{"compound": "molybdenum phosphide MoP", "space_group": "P-6m2", "system": "Ni impurity, Δμi ≤ 0 and vacancy E_f ≥ 0 as the only bounds on the rich limits, no limits from other compounds", "method": "optB86b-vdW on r2SCAN geometries", "remark": "the same calculation in r2SCAN missed its lab check; this route is in doubt", "Q (V_P mechanism, equilibrium, Mo-rich, from the most stable site) [eV]": 3.60, "Q (V_P mechanism, equilibrium, P-rich, from the most stable site) [eV]": 7.28}